Formula; Space group; Case; Method; Remark; Result
monoclinic Al2 Mo2 Ta1 W3; No. 5; -1% biaxial strain in the (001) plane; PBEsol; -; mean atomic volume 15.2 A^3/atom
tetragonal Fe1 Ga2 Mn1 Ni4; No. 123; +3% uniaxial strain along [001]; PBEsol+DMFT; -; "largest paramagnetic-state d-shell local moment at long times 3.486 μB; highest instantaneous on-site magnetic moment of the d electrons 3.647 μB"
orthorhombic ordered Ga0.5Al0.5Bi; No. 39; -; LDA; doubtful: it includes the strain energy of another functional's geometry; energy relative to the ordered I-42d structure -0.555 meV per atom
orthorhombic O1 Si1 Zr3; No. 63; -; r2SCAN; -; "lattice constant a 3.509 Å; b-axis lattice constant 11.06 Å; lattice parameter c 8.506 Å; mass density 6.396 g cm⁻³; average nearest-neighbor distance ⟨dNN⟩ 2.378 Å"
orthorhombic Co3 Ru1 Si8; No. 65; -; GFN1-xTB (tight binding); -; mean atomic volume 14.4 A^3/atom
trigonal Ti2 W7; No. 164; on the lattice of Hf2W7; r2SCAN; -; density of electronic states g(E) within roughly 0.2 eV on either side of the Fermi level 0.753 states/eV per atom
orthorhombic ordered GeS0.5Te0.5; No. 26; -; r2SCAN; doubtful: it relaxed to a cell whose proportions differ from the given one's by over 8%; enthalpy of formation -0.07 eV/atom
rhombohedral Cu3 Ru2; No. 166; -; PBEsol; -; bulk modulus B 214 GPa
triclinic In4 S2 Se1 Te1; No. 1; Cm order with 50% unlike pairs; MACE-MPA-0+D3(BJ) (machine-learned potential); -; mean atomic volume 29.6 A^3/atom
tetragonal Co1 Mn4 Ta5; No. 123; -; PET-OMat-S (machine-learned potential); -; bulk modulus B 223 GPa
tetragonal Ba1 Ca3 Sr2; No. 123; -2% biaxial strain in the (100) plane; r2SCAN; -; "lattice parameter c 13.29 Å; mass density 2.345 g cm⁻³; average nearest-neighbor distance ⟨dNN⟩ 4.036 Å; shortest bond length from Sr to its first coordination sphere 4.014 Å; d_max from Sr to its first coordination shell 4.946 Å; out-of-plane strain normal to (100) 3.987 %"
rhombohedral Cd1 Pb2 Sn1 Te4; No. 160; R3m order with 10% unlike pairs; MS-B86bl; doubtful: it includes the strain energy of another functional's geometry; enthalpy of formation -0.32 eV/atom
tetragonal Ba1 Mg1 O1 Sb2 Sr2; No. 107; -; HSE06; -; mean atomic volume 30.2 A^3/atom
Nb2CoAl4; Cm; spins alternating (110) planes; r2SCAN; -; mean atomic volume 15.4 A^3/atom
tetragonal Ga3 Mn2 V1; No. 123; -; PBEsol; -; "density of electronic states g(E) within roughly 0.4 eV on either side of the Fermi level 0.560 states/eV per atom; maximum spin magnetic moment on a single atom 2.531 μB"
tetragonal Fe3 Pd3 Pt2; No. 115; -; EAM (force field); without LO-TO splitting; top zone-centre optical mode 234 1/cm